{"compound": "Fe3C-type Pd₃Si", "system": "temperature: 300, doping: 20", "method": "scattering in proportion to the density of states in r²SCAN with spin-orbit coupling", "thermoelectric power for 10²⁰ electrons/cm³ at 300 K assuming a relaxation time inversely proportional to the density of states [uV/K]": -1, "Seebeck coefficient α at 300 K for 10²⁰ cm⁻³ hole doping with relaxation time τ ∝ 1/DOS [uV/K]": -1}
{"compound": "monoclinic rhodium arsenide RhAs₂", "space_group": "#14", "system": "temperature: 300, doping: 20", "method": "scattering in proportion to the density of states in r²SCAN with spin-orbit coupling", "thermoelectric power for 10²⁰ electrons/cm³ at 300 K assuming a relaxation time inversely proportional to the density of states [uV/K]": -28, "Seebeck coefficient α at 300 K for 10²⁰ cm⁻³ hole doping with relaxation time τ ∝ 1/DOS [uV/K]": 70}
{"compound": "BaGe2", "space_group": "Pnma", "system": "temperature: 300, doping: 20", "method": "scattering in proportion to the density of states in r²SCAN with spin-orbit coupling", "thermoelectric power for 10²⁰ electrons/cm³ at 300 K assuming a relaxation time inversely proportional to the density of states [uV/K]": -62, "Seebeck coefficient α at 300 K for 10²⁰ cm⁻³ hole doping with relaxation time τ ∝ 1/DOS [uV/K]": 50}
{"compound": "tetragonal Cd₂SiTe₄", "space_group": "#121", "system": "temperature: 300, doping: 20", "method": "scattering in proportion to the density of states in r²SCAN with spin-orbit coupling", "thermoelectric power for 10²⁰ electrons/cm³ at 300 K assuming a relaxation time inversely proportional to the density of states [uV/K]": -67, "Seebeck coefficient α at 300 K for 10²⁰ cm⁻³ hole doping with relaxation time τ ∝ 1/DOS [uV/K]": -3}